DFT results

Compound	Space group	System	Functional	Result
Al1 C1 Nb2	#166	+3% isotropic strain within the (0001) plane	DFT-HSE06	average DOS within approximately ±0.2 eV of the Fermi level 0.377 states/eV per atom; mean magnitude of the group velocity on the Fermi surface 5.638 10⁵ m/s; E_strain 24.44 meV per atom; mean in-plane stress (negative in compression) 8.958 GPa
Sc2PtCuAl4	Amm2	-	DFT-r2SCAN	average DOS within approximately ±0.2 eV of the Fermi level 0.273 states/eV per atom
Cu1 Ge1 Lu1	#194	-	BEEF-vdW	average DOS within approximately ±0.2 eV of the Fermi level 0.260 states/eV per atom
Ge1 Si1 Ti1	#43	-	PBEsol+SOC	average DOS within approximately ±0.2 eV of the Fermi level 0.369 states/eV per atom
Ca2 Cu1 In1	#123	-	DFT-HSE06	average DOS within approximately ±0.2 eV of the Fermi level 0.573 states/eV per atom
9R Cu	-	-	DFT (LDA)	average DOS within approximately ±0.2 eV of the Fermi level 0.291 states/eV per atom; mean magnitude of the group velocity on the Fermi surface 10.37 10⁵ m/s; energy relative to the face-centred cubic (fcc) structure 5.93 meV per atom
Hf2Sn	I4/mmm	-	DFT (LDA)	average DOS within approximately ±0.2 eV of the Fermi level 0.508 states/eV per atom; mean magnitude of the group velocity on the Fermi surface 3.263 10⁵ m/s
In4 La4 S1 Se1	#12	-	DFT-PBEsol	average DOS within approximately ±0.2 eV of the Fermi level 0.311 states/eV per atom; G_VRH 38.20 GPa; E_VRH 95.55 GPa; Hill-averaged Poisson ratio 0.251; polycrystalline longitudinal sound velocity 4.104 km s⁻¹; isotropic aggregate VS 2.367 km s⁻¹